Simulation summary

crystal, symmetry, system, method, remark, result
bixbyite In2O3, Ia-3, "N on O's site next to N on O's site, in its lowest form at each charge", DD-r²SCAN, the supercell may bias an open shell's anisotropy; not checked against measurements, "lower bound over defect orientations of the formation energy change per unit tensile biaxial strain in the (001) plane, charge +1, Fermi level at VBM -114 meV/%; largest (most positive) strain derivative of the formation energy among defect orientations, (001) biaxial tension, charge state +1, Fermi level at the valence band maximum 57 meV/%; dE_f/dε for uniaxial stress ∥ [110] (ε > 0 in tension, q = +1, E_F = E_VBM, min. over orientations) -39 meV/%; formation energy change per unit tensile strain under [110] uniaxial stress, highest value over orientations, q = +1, E_F at the valence band maximum 65 meV/%"
the reaction Al(CH3)ClI* → AlClI* + CH3* on Al-terminated Al3Ta(110), -, -, harmonic transition-state theory on rev-vdW-DF2, this method missed its lab check on barriers; the saddle has no imaginary mode on a rigid slab, "log10 of the forward rate coefficient in s⁻¹ at 200 °C 4.8; log10 of the forward rate coefficient in s⁻¹ at 300 °C 6.1; log10 of the forward rate coefficient in s⁻¹ at 400 °C 7.1; log10 of the reverse rate coefficient in s⁻¹ per surface site at 300 °C, for unit coverages of the reacting species 10.3; log10 of the reactive sticking probability at 300 °C 0.0"
amorphous InGaZnO4 surface at a coverage of 6.9 OH per nm², -, "surface O atom (bonded to H and In, and to Al of the adsorbate; 0.4 Å above the adsorbate-free surface's top heavy atom) beside the adsorbed product of the step O-AlMeCl* + H2O → O-AlCl(OH)* + CH4 (earlier: AlMe2Cl monomer binds at O-H and loses Me as CH4), coverage = 0.86/nm2", r²SCAN+rVV10, "one small patch, and a learned potential made the glass; the surface is metastable, as it has a lower form; the product may have lower forms", bonded O–H distance 0.96 Å; bonded O–In distance 2.19 Å; surface–adsorbate O–Al bond length 1.82 Å
an isolated pair of neutral Be and Ar atoms, -, "lowest electronic state found, head-on collision, by centre-of-mass energy", scalar-relativistic ωB97M-V, not checked against measurements, minimum internuclear distance at a collision energy of 1 eV 2.120 Å; minimum internuclear distance at a collision energy of 3 eV 1.629 Å; minimum internuclear distance at a collision energy of 10 eV 1.263 Å; minimum internuclear distance at a collision energy of 30 eV 0.995 Å; minimum internuclear distance at a collision energy of 100 eV 0.696 Å; minimum internuclear distance at a collision energy of 300 eV 0.4519 Å
"process e⁻ + GaF3(C2H4) → GaF3⁻ + C2H4 (DEA, gas phase)", -, -, r²SCAN-D4//ωB97X-D3(BJ), not checked against measurements, thermochemical threshold E_th(0 K) -1.17 eV
Li atom dissolved interstitially in amorphous La2Si2O7, -, "charge q = +1, E_F − E_VBM = E_g/2, mean of the per-cell minimum-energy sites", r²SCAN+rVV10 on r²SCAN geometries, not checked against measurements; a learned potential made the glass; the glass settled further in some cells, formation energy in the Li-rich limit (bulk Li reference) -2.54 eV; E_sol vs. isolated Li atom -4.17 eV
wurtzite AlN with Zn on 8.33% of the cation sites and Ti on 8.33% of the cation sites, -, "(0001) film at 0% biaxial strain, one quasi-random Al40Zn4Ti4N48 cell, single domain", LDA, not checked against measurements, C11 365 GPa; C12 149 GPa; C13 123 GPa; C33 318 GPa; C44 104 GPa
Cu-Al compound CuAl2, "I4/mcm, #140", "Cu randomly substituted for Al, 11.9 defects per 100 lattice sites, i.e. 18% of the Al sublattice", LDA on PBEsol geometries, "the lattice partly rebuilt itself on relaxing; a cell changed shape, which a film might not allow", Fermi-level DOS per atom 0.33 states/(eV atom)
Al(111) with a terrace H density of 0.9 per nm², -, "etch step *AlH2 + *H → AlH3(g) (the Al is an adatom, and takes H from the terrace), cell area 1.10 nm²", r²SCAN+rVV10, -, ZPE correction to the reaction energy toward the non-interacting products -0.04 eV
an isolated pair of neutral F and Xe atoms, -, "lowest electronic state found, positive if the Xe end is positive", scalar-relativistic r²SCAN, -, dipole moment function μ(R) at R = 1.8 Å 1.35 D; dipole moment function μ(R) at R = 2 Å 2.18 D; dipole moment function μ(R) at R = 2.2 Å 2.55 D
carbon–calcium neutral-atom pair in isolation, -, "lowest-energy electronic solution found, head-on encounter, energy as E_CM", scalar-relativistic ωB97M-V, not checked against measurements, minimum internuclear distance at a collision energy of 1000 eV 0.3211 Å; minimum internuclear distance at a collision energy of 3000 eV 0.1922 Å
monoclinic ZrO2, "P2_1/c, #14", "Au interstitial defect, ground-state configuration along the migration path", r2SCAN, a rival form or path lies close; not checked against measurements, "ΔV_rel (q = +3, E_F = E_V) 14.3 Å³; relaxation volume of the defect with charge +3, electron chemical potential at the CBM 14.6 Å³"
gas-phase dissociation Ti(NH2)(NMe2)2⁻ → Ti(NH2)(NMe2) + NMe2⁻, -, -, ωB97M-V//ωB97X-D3(BJ), not checked against measurements; a ground state's spin is unsure; a structure keeps a stray imaginary mode; the ion is at best metastable, 0 K dissociation energy 3.04 eV
the aqueous cleavage of the Si-O bond of Si(OPO(OH)2)(OSiH3)2-OSiH3 (a cluster model of SiO2) by OH⁻, -, "3 further explicit waters, etchant at 1 mol/L, an alternative to the lowest path found, associative path", ωB97M-V/C-PCM//B3LYP-D4, this method missed its lab check, "free energy of activation ΔG_act (25 °C, max. rise from reactants or any prior minimum) 50.9 kJ mol⁻¹"
amorphous In-Ga-Zn-O (In:Ga:Zn = 2:1:1), -, "O atom (bonded to 3 In at 2.05 to 2.18 Å), quenched sample no. 2, free of defects", LAK on r²SCAN geometries, such values missed their lab check; a learned potential made the glass, ¹⁷O NMR quadrupolar coupling parameter C_Q 3.11 MHz
clean (100) surface of TiN, -, "bis(ethylcyclopentadienyl)ruthenium adsorbed on a full inhibitor layer of butylamine (bound by BuNH2 → C4H10N* + ½ H2; 5.6 per nm²), supercell area of 1.78 nm²", transition-state theory on optB88-vdW//r²SCAN+rVV10, not checked against measurements; its electronic state is in doubt; with estimated vibrations, base-10 logarithm of the rate constant for desorption of the intact molecule in s⁻¹ at 150 °C 11.9
SiBr2Cl2(ads) → SiBrCl2(ads) + Br(ads) on Si-terminated C54-phase TiSi2(111), -, -, RPBE//rev-vdW-DF2, -, E_TS − E(gas-phase reactant) 0.91 eV
an interstitial N2 molecule in amorphous In-Ga-Zn oxide (In:Ga:Zn = 1:1:4), -, "at a site beside a void where it rests at charge 0 as an N2 molecule, with N bonded to Zn at 2.44 Å, and N bonded to no metal, Fermi level at the conduction band minimum, against N2 gas", DD-PBE0, a learned potential made the glass; not checked against measurements; without dispersion; one site in one model, E^f (q = 0) 1.17 eV
bare α-Al2O3(0001), -, "surface Al atom (bonded to 5 O; 0.6 Å below the adsorbate-free surface's top heavy atom) beside reacted ZnMe2 (split into CH3Zn (on O) and CH3 (on Al)), coverage 0.73 per nm²", r²SCAN on r²SCAN+rVV10 geometries, other products may be lower, "Bader atomic charge q(Al) in the electronic ground state 2.48 e; Bader charge on Al in the core-hole state, including the charge of the hole 2.90 e"
bare W(110) versus amorphous Si3N4 with 4.3 NH2 and 4.3 NH per nm², -, "initial uptake of tetrakis(dimethylamido)hafnium after the inhibitor 1,3-dimethylimidazol-2-ylidene (100 Pa; a layer with a one-molecule gap in each cell wherever it stays), precursor at 10 Pa", transition-state theory on rev-vdW-DF2//r²SCAN+rVV10 (no better than guessing on published processes), "this method missed its lab check on sticking probabilities; first steps on ideal surfaces, not a film's selectivity; one patch of a glass that a learned potential made; the slab has a lower form; this approach missed its lab check on selectivity; uptake on W(110) is rough", "lg of the substrate-to-substrate uptake rate ratio, W(110) divided by Si3N4, T = 150 °C -4.5; lg of the substrate-to-substrate uptake rate ratio, W(110) divided by Si3N4, T = 250 °C -3.7; lg of the substrate-to-substrate uptake rate ratio, W(110) divided by Si3N4, T = 350 °C -3.1"
one Ga atom on free-standing monolayer 1T-HfS2 with one S vacancy in the upper face, -, at the transition state for passing through, r²SCAN+rVV10, -, "vertical displacement from the sheet midplane, upward positive -1.54 Å; Ga Bader charge 0.20 e; shortest Ga-S distance 2.29 Å; shortest Ga-Hf distance 2.57 Å; ΔE_def(sheet) 2.06 eV"
reactant complex of the gas-phase ligand exchange IrCp(CO)2 + AlH3 → IrH(CO)2 + AlH2Cp, -, singlet state, ωB97X-D3(BJ), -, Al-C internuclear distance for the bond formed in going from reactants to products 3.15 Å; Al-C Mayer bond order (bond formed by the reaction) 0.08
alpha-quartz SiO2, P3221, "vanadium (V, which isn't a vacancy) on Si's site, net spin 0 μB at charge +1 and 1 μB at charge 0", r²SCAN + one-dimensional multiphonon theory with HSE06 coupling, "other routes probably dominate; such values missed their lab check badly, and real capture can be far faster", "hole capture cross-section σ_p at 300 K via direct multiphonon emission, defect charge q = 0 before capture 1.3e-24 cm²"
molybdenum silicide MoSi2, "I4/mmm, #139", "freestanding (001) thin film (t = 3.13 nm), 24-atomic-layer slab, both surfaces Si-terminated, unrelaxed spacing of 1.29 Å to the subsurface Mo layer, T = 300 K, transport along [010]", PBEsol + non-self-consistent spin-orbit coupling on rescaled r²SCAN geometries, not checked against measurements, ballistic conductance per unit width at E − E_F = -0.2 eV 7.99 G₀/nm; ballistic conductance per unit width at E − E_F = -0.1 eV 6.34 G₀/nm; ballistic conductance per unit width at E − E_F = +0.1 eV 8.06 G₀/nm; ballistic conductance per unit width at E − E_F = +0.2 eV 8.89 G₀/nm
wurtzite ZnO, -, "Sb dopant on a Zn site, charge +2, spin 1/2, about C3v symmetry, nucleus: Sb with 4 O at 1.99 Å, part of the defect and with the most spin", HSE06, this charge is never the stable one, f-orbital spin population in the atom's PAW sphere 0.035 electrons
InAs (F-43m) with 6.25% of the As atoms replaced by C (1.1×10²¹ cm⁻³), -, "periodic doping, neutral charge state, lattice vectors held at pristine r2SCAN+rVV10 values, SOC off", TASK on r²SCAN geometries, not checked against measurements, impurity scattering potential for holes (rms matrix element times cell volume) at q = 0.73 Å⁻¹ and 0.26 eV from the valence band edge 18 eV Å³
cleavage of the Ge-N bond by aqueous F⁻ in the Ge(OH)3-NHGe(OH)3 cluster model of an oxidized Ge nitride surface, -, "3 extra explicit H2O, [etchant] = 1 M, associative pathway", ωB97M-V/SMD//B3LYP-D4, this method missed its lab check; the change with temperature is unreliable, "free energy of activation ΔG_act (80 °C, max. rise from reactants or any prior minimum) 64.7 kJ mol⁻¹; log10 of the per-bond transition state theory rate in s⁻¹ at 80 °C in 1 M etchant 3.3"
bare m-HfO2(-111) surface, -, "O atom (bonded to H and C, and to Hf of the surface) of intact adsorbed acetic acid, coverage = 0.76/nm2", r²SCAN ΔSCF on r²SCAN+rVV10 geometries, "not checked against measurements; at best metastable, as a reacted form is lower", "binding-energy shift ΔE_b of the O 1s photoemission peak, taking O attached to both H and C in gas-phase AcOH as zero -2.05 eV; initial-state part of the O 1s shift (relative to O bonded to H and C in gaseous AcOH) 0.06 eV; final-state (screening) part of the O 1s shift (relative to O bonded to H and C in gaseous AcOH) -2.11 eV"
"Tl-doped InGaZnO4 (R3m, 25% of Ga sites substituted, 3.1×10²¹ cm⁻³)", -, "layered Ga/Zn ordering, periodically repeated neutral impurities, r2SCAN lattice of the pure host crystal, spin-orbit coupling not included", LAK on r²SCAN geometries, the same calculation in HSE06 missed its lab check, theoretical doping-induced change in the separation of the host-like conduction and valence band edges -0.376 eV
the aqueous cleavage of the Zr-N bond of Zr(OH)3-NHZr(OH)3 (a cluster model of the oxidised surface of a nitride of Zr) by HF with H3O⁺, -, "3 further explicit waters, etchant at 1 mol/L, its parts already together, a path on which the metal first binds the new group", r²SCAN-D4/SMD//B3LYP-D4, "this method missed its lab check; includes the metal's uptake of water; the metal may hold too few waters; forms with a further bridge, which can be much lower, were left out", "Gibbs free energy of the reactant complex relative to the separated reactants at 25 °C -165.9 kJ mol⁻¹; first transition-state free energy referenced to the reactants at infinite separation (zirconium–fluorine bond formation, 25 °C) -154.2 kJ mol⁻¹; Gibbs energy with respect to the infinitely separated reactants of the intermediate with the bond intact and a new group other than water coordinated to the metal at 25 °C -209.3 kJ mol⁻¹; G_rel of the product complex (25 °C, reference: infinitely separated reactants) -271.1 kJ mol⁻¹"
hexagonal GaN, -, "Si dopant on a Ga site, charge state +1, C_3v symmetry", HSE06 at r²SCAN's lattice, -, "interatomic distance d_Si–N from the defect Si, averaged over 4 adjacent N atoms 1.783 Å"
wurtzite GaN with Hf on 12.5% of the cation sites and compensating vacancies on 4.17% of the cation sites, -, "stress-free, one quasi-random Ga40Hf6N48 cell, single domain", LDA, not checked against measurements, C11 305 GPa; C12 135 GPa; C13 106 GPa; C33 290 GPa; C44 82 GPa